DFT results

r2SCAN+rVV10 gives a two-dimensional crystal of ClCuI in No. 12 (2-layer stack) (remark: doubtful) a WF of 5.86 eV.